HISS run on Be3HgS2Se2 in Pmm2, no. 25 finished: calculated Eg (direct) = 2.821 eV
PBEsol run on Ga5PAs4 in I-4m2, -1.6% biaxial strain in the (001) plane finished: calculated Eg (direct) = 0.734 eV [expt.: unstrained GaP0.2As0.8 (alloy, F-43m): band gap = 1.65 eV (300 K, direct, electroreflectance)]
HSE12s run on SnPbSeTe in Amm2, no. 38, biaxially strained by +1% in the (010) plane finished: calculated Eg (direct) = 0.758 eV
HSE06 run on B4AlP3As2 in R3m, no. 160 finished: calculated Eg (direct) = 2.337 eV